monoclinic ZrO2 [P2_1/c], H_i-C_O complex, net charge +1, at the O lattice position having 3 Zr atoms 2.05 to 2.16 Å away; r2SCAN (remark: such values missed their lab check); initial-state O 1s BE shift vs. pristine bulk (one atom, 3.0 Å from defect center): 0.19 eV; initial-state O 1s BE shift vs. pristine bulk (one atom, 3.1 Å from defect center): 0.17 eV; initial-state O 1s BE shift vs. pristine bulk (one atom, 3.6 Å from defect center): 0.21 eV; initial-state O 1s BE shift vs. pristine bulk (one atom, 4.2 Å from defect center): 0.31 eV; initial-state O 1s BE shift vs. pristine bulk (one atom, 4.6 Å from defect center): 0.35 eV; initial-state O 1s BE shift vs. pristine bulk (one atom, 4.8 Å from defect center): 0.30 eV
wurtzite GaN with Li on 12.5% of the cation sites and Zr on 25% of the cation sites, stress-free, one quasi-random Ga30Zr12Li6N48 cell; PBEsol (remark: the same calculation in r2SCAN+rVV10 missed its lab check); ε_∞,⊥: 6.59; high-frequency dielectric constant parallel to the c axis: 6.93
gaseous MoOClI⁻, doublet, anion of: chloroiodooxomolybdenum; ωB97X-D3(BJ); Hirshfeld atomic spin population of chlorine: 0.05; Hirshfeld atomic spin population of iodine: 0.06
bare Ni(100) surface, cell area 0.96 nm²; RPBE//r2SCAN+rVV10; surface work function: 4.78 eV
gas-phase DEA pathway of AlF(OH)2 with AlF(OH)⁻ as the ionic fragment and OH as the neutral fragment; ωB97M-V//ωB97X-D3(BJ) (remark: not checked against measurements); thermochemical onset at 0 K: 3.77 eV
isolated neutral Co–Ir diatomic system, zero of energy at infinitely separated atoms, lowest electronic state obtained; scalar-relativistic Hartree-Fock (remark: not checked against measurements); interaction energy at a separation of 0.8 Å: 412.0 eV; interaction energy at a separation of 0.9 Å: 240.9 eV
gas-phase reaction MnBr → Mn + Br; ωB97M-V//PBE0-D3(BJ); BDE at 298 K: 260.8 kJ mol⁻¹; Gibbs free energy of reaction at 298 K and 1 bar: 236 kJ mol⁻¹; Gibbs free energy of reaction at 500 K and 1 bar: 219 kJ mol⁻¹; Gibbs free energy of reaction at 700 K and 1 bar: 201 kJ mol⁻¹
amorphous Ga-Zn oxide (Ga:Zn = 1:1), O atom (bonded to 1 Ga and 2 Zn; 2.84 Å from the defect) at an O vacancy holding one H (charge -1; as H on metal; the missing O was bonded to 3 Ga; nearest metals Ga at 1.8 Å, Ga at 1.9 Å, Ga at 2.3 Å, Zn at 3.1 Å and Zn at 3.2 Å); LAK on r2SCAN geometries (remark: such values missed their lab check; a learned potential made the glass; metals trap two of the electrons, and in HSE06 such forms are almost never as stable as charge +1); oxygen-17 quadrupolar coupling C_Q: 4.04 MHz
gaseous WO(OH)2, name: dihydroxooxotungsten; ωB97X-D3(BJ); shortest center-to-ligand W-O distance: 1.682 Å; longest W–O distance from the central atom to a ligand: 1.862 Å; minimum O-W-O angle: 118 deg; maximum O-W-O angle: 125 deg
a-InGaZnO (In:Ga:Zn = 1:4:1), In atom (bonded to 6 O at 2.08 to 2.25 Å), defect-free, melt-quenched sample 2; r2SCAN with semicore states (remark: such values missed their lab check, which had only other elements; a learned potential made the glass); QCC C_Q for In-115: 162 MHz
Ti2AlC [P63/mmc], O migration by the interstitial mechanism, at the highest saddle for diffusion in three dimensions, O next to 1 Al and 3 Ti, host C displaced off the lattice sites; r2SCAN; O vibrational energy ħω (lowest of three modes, frozen host lattice): 43 meV; intermediate ħω of the three localized O modes in a rigid host lattice: 67 meV; ħω_max of the three O modes (fixed host): 81 meV
aqueous conversion of [Y(OH)2(H2O)5]⁺ (capped octahedral, singlet) to [Y(OH)2(H2O)4]⁺ (octahedral, singlet), atom balance closed with H2O(liq); PBE0-D3(BJ)/SMD//B3LYP-D4 with no outer waters (remark: not checked against measurements); ΔG⦵ at 25 °C: -0.3 kJ mol⁻¹
amorphous Zn2SiO4, reaction Si-O + H2O → Si-OH + H-O of one molecule with one Si-O bond, at one 1.66 Å bond picked as typical, with the attacked Si bonded to 4 O, and the leaving O to 2 Si and 1 Zn at angles of 120° and 121° to the bond; r2SCAN on r2SCAN+rVV10 geometries (remark: barely checked against measurements; a learned potential made the glass; other bonds change too; probably about 0.2 eV too low, to judge by coupled cluster on molecules; the search is unsure in glasses with a metal; the highest of 2 saddles; includes the molecule's move from another atom, where it may react more easily); activation energy E_a from the lowest-energy pre-reaction state at the bond: 1.57 eV
a-InGaZnO (In:Ga:Zn = 1:2:1), Ga atom (bonded to 4 O; 1.95 Å from the defect) at an O vacancy (charge +2; the missing O was bonded to 1 In and 2 Ga; nearest metals Ga at 2.0 Å, In at 2.4 Å, Ga at 2.6 Å, Zn at 2.6 Å and In at 3.2 Å); LAK on r2SCAN geometries (remark: such values missed their lab check; a learned potential made the glass; includes a lasting rearrangement of the glass; the sign means little, as η is near 1); ⁷¹Ga quadrupolar coupling constant C_Q: -19.0 MHz
bare Ru(0001) surface, tetrakis(dimethylamido)hafnium adsorbed on a full inhibitor layer of aniline (bound by aniline → C6H6N* + ½ H2; 1.9 per nm²), less one molecule per cell,, 1.57 nm² supercell, gas pressure 10 Pa; transition-state theory on r2SCAN+rVV10 (remark: not checked against measurements; with estimated vibrations); log10 of the equilibrium fractional coverage by the intact molecule at 250 °C, ignoring reactions: 0.0
H2S adsorbed on the bare (111) surface of Si in a (2×2) adatom plus rest-atom reconstruction, coverage 0.65 per nm², reacted: split into SH (on Si) and H (on Si), 1 S-H bond opened; rev-vdW-DF2//r2SCAN+rVV10 (remark: the same calculation in r2SCAN+rVV10 missed its lab check; other products may be lower); reaction energy for chemisorption from the gas, with reaction at the surface (negative = exothermic): -2.08 eV
TiN [Fm-3m], Cu_Ti, chemical-potential range limited by precipitation of the pure elements or by vacancies forming spontaneously, without other compounds as competing phases; r2SCAN (remark: not checked against measurements); dissolution energy of Cu from bulk Cu (Ti-rich): 3.71 eV; dissolution energy of Cu from bulk Cu (N-rich): 1.50 eV
the gas-phase dissociative ionization e⁻ + CoF(CO)3 → Co(CO)3 + F⁺ + 2 e⁻; B2GP-PLYP-D3(BJ)//ωB97X-D3(BJ) (remark: not checked against measurements; a ground state's spin is unsure; spin-contaminated); thermochemical onset at 0 K: 21.59 eV
ZrSiO4 [I41/amd], Er on Zr's site; r2SCAN with HSE06 band edges + a polaron self-interaction correction (remark: such peaks were too low in GaN; this method missed its lab check on levels); luminescence peak if a centre of charge 0 captures an electron radiatively: 4.56 eV
Al(C2H5)3I(a) → Al(C2H5)2I(a) + C2H5(a) at the Al-terminated Al3Ta(110) surface; optB88-vdW//rev-vdW-DF2 (remark: this method puts whole depositions too far uphill); ΔE_r (each adsorbed species calculated separately): -0.50 eV
γ-brass Co2Zn11; optB88-vdW//rev-vdW-DF2 (remark: only collinear orders in a small cell were searched); M_tot per f.u.: 0.52 Bohr magnetons; maximum atomic magnetic moment μ_max: 0.24 Bohr magnetons
monoclinic HfO2, Re_Hf, total spin moment of 1 μB in the -2 charge state and 0 μB in the -3 charge state, with a metastable structure in the -2 charge state; HISS (remark: one charge is never the lowest (negative U); such barriers missed their lab check, and real ones can be far lower); classical electron capture barrier at charge -2 from the configuration coordinate diagram: 0.00 eV; electron capture barrier from Marcus theory (initial charge state -2): 0.00 eV
bulk diffusion of S in fcc Ag; PBEsol (remark: the same calculation in r2SCAN missed its lab check); total activation energy for diffusion: 1.38 eV
GaSb [F-43m], Ge on Ga's site at the coherent twin boundary on (111), ortho-twin, in the +1 charge state; HSE06 on r2SCAN geometries (remark: not checked against measurements); dopant segregation energy at the site closest to the fault plane, taken from the side of the polar fault with the lower dopant energy, negative values meaning segregation is favored: -0.010 eV